First-principles data

monoclinic In2GeSiO7 (space group Cm, monoclinic) was studied in DFT-PBEsol, where its smallest first-neighbour distance of indium equals 2.085 angstrom and its maximum first-shell In–neighbour separation r_max equals 2.267 angstrom.